a-HfO2 (6.7 F/nm²), surface O atom (bonded to O and 3 Hf; 4.7 Å below the adsorbate-free surface's top heavy atom; one of 2 alike) beside reacted ClF3 (split into ClF2 (on Hf) and F (on Hf)), coverage 0.84 per nm² by r2SCAN ΔSCF on r2SCAN+rVV10 geometries (remark: its lab check passed, but had no case like this; one small patch, and a learned potential made the glass; the surface is metastable, as it has a lower form; other products may be lower) => initial-state contribution to the O 1s core-level shift relative to the substrate peak 2.30 eV
α-cristobalite SiO2(101) with 4.9 single silanols per nm², O atom (in C2H6O2Sb; bonded to C and Sb; accepting an H bond from O) of the adsorbed product of the step O-Sb(OEt)2* + H2O → O-Sb(OH)(OEt)* + EtOH (earlier: Sb(OEt)3 binds at O-H and loses OEt as EtOH), coverage 0.61 per nm² by r2SCAN ΔSCF on r2SCAN+rVV10 geometries (remark: not checked against measurements; the product may have lower forms) => initial-state part of the O 1s shift (relative to O bonded to C and Sb in gaseous Sb(OEt)3) 1.29 eV